Computed values

With r2SCAN, we obtain for Ta₂FeCo₃Al₂ [Pn-3m, #224] a largest atomic moment of 1.21 μB, a magnetisation of 0.34 T, a size of the spin polarisation at Fermi level of 96 % and a lead of parallel spins over the best other order of -11 meV per magnetic atom.
Calculations on UNi₄As₂ [P4₂/mnm, #136] with r2SCAN yield a largest atomic moment of 2.01 μB, a magnetisation of 0.00 T, a size of the spin polarisation at Fermi level of 0.00 % and a lead of parallel spins over the best other order of -26 meV per magnetic atom.